{"formula": "the reaction Zn(iPr-amd)(C2H5)* → Zn(C2H5)* + iPr-amd* on Cu(111)", "case": "iPr-amd: N,N'-diisopropylacetamidinate", "xc": "r²SCAN+rVV10//rev-vdW-DF2", "remark": "the same calculation in rev-vdW-DF2 missed its lab check", "barrier height from the adsorbed reactant to the transition state [eV]": 0.01, "TS energy vs. gas-phase reactant [eV]": -2.03}